Computed values

DFT (r2SCAN) run on tetragonal BBaCuGdO₅ (P4bm, no. 100) finished: net magnetic moment μ = 0.00 μB per atom
hybrid DFT (HSE06) run on Zn2SnSe4 (I-42m) finished: ΔE_f = -0.65 eV per atom
r2SCAN+rVV10 run on monoclinic C₂N₂O₂Zn (C2/m, no. 12) finished: cell volume per atom = 12.2 Å^3/atom
r2SCAN+U run on rhombohedral Cs₂F₆MgMn (R3m, no. 160) finished: ΔE_f = -3.27 eV per atom
DFT (PBE) run on orthorhombic La₄Mg₃Sc (Cmmm, no. 65) finished: ΔE_f = -0.05 eV per atom
r2SCAN+rVV10 run on tetragonal OSe₂V₂ (I4/mmm, no. 139) finished: theoretical density = 5.06 g/cm3, decomposition energy (negative if stable) = 75 meV atom⁻¹, E_coh per atom = 5.12 eV per atom, Fermi-level density of states = 0.43 per eV per atom
r2SCAN+U run on rhombohedral F₁₂Na₄NiPd₃ (R3, no. 146) finished: maximum local moment m_max = 1.72 μ_B, saturation magnetic polarisation J_s = 0.00 T
DFT (r2SCAN) run on monoclinic K₃NiOTe (P2₁/m, no. 11) finished: cell volume per atom = 30.1 Å^3/atom
an optimally tuned hybrid (PBE-based) run on trigonal KLi₂NbO₄ (P3₁21, no. 152) finished: tuned amount of Fock exchange in the short range = 27.0 %, spread of the Wannier function used for tuning = 1.17 Å²
r2SCAN+rVV10 run on trigonal CsInS₆Sn₂ (P3̄1m, no. 162) finished: theoretical density = 3.73 g/cm3, decomposition energy (negative if stable) = -7 meV atom⁻¹, E_coh per atom = 3.68 eV per atom; vs measured: CsInS6Sn2 (trigonal): density 3.681 g/cm³ (calculated from X-ray cell)
r2SCAN+U run on Be2MnF6 (I-42m) (remark: the magnetic order is undecided) finished: maximum local moment m_max = 4.11 μ_B, saturation magnetic polarisation J_s = 0.00 T, magnetic energy difference ΔE = E_other − E_FM (lowest-energy other order) = 0.0 meV per magnetic atom
hybrid DFT (HSE06) run on LiPO3 (C2/c) finished: calculated minimum direct band gap = 8.06 eV, theoretical density = 2.53 g/cm3; vs measured: LiPO3 (phase not stated): density 2.461 g/cm³
DFT (r2SCAN) run on tetragonal Ca₂F₇Rb₃ (I4/mmm, no. 139) finished: calculated electronic band gap = 6.95 eV
DFT (r2SCAN) run on RbBaFe4P4 (P4/mmm) finished: net magnetic moment μ = 0.00 μB per atom
DFT (r2SCAN) run on hausmannite (manganomanganic oxide) finished: ΔE_f = -2.06 eV per atom; vs measured: formation enthalpy -345 kcal/mol
r2SCAN+rVV10 run on triclinic NiSO₃·5H₂O (P1, no. 1) finished: theoretical density = 2.35 g/cm3, decomposition energy (negative if stable) = 53 meV atom⁻¹, E_coh per atom = 3.81 eV per atom